Calculated properties

bare monoclinic HfO2(-111), surface Hf atom (bonded to 6 O, and to Cl of the adsorbate; 1.3 Å below the adsorbate-free surface's top heavy atom; one of 4 alike) beside the adsorbed product of the step ZrCl4 → ZrCl3* + Cl*, coverage 0.76 per nm² by r2SCAN ΔSCF on r2SCAN+rVV10 geometries (remark: its lab check passed, but had no case like this; the product may have lower forms; less sure for a transition metal in a compound) → Hf 4f7/2 BE shift from the substrate signal 0.17 eV, Hf 4f7/2 initial-state shift vs. the substrate line 0.16 eV, Hf 4f7/2 final-state shift vs. the substrate line 0.01 eV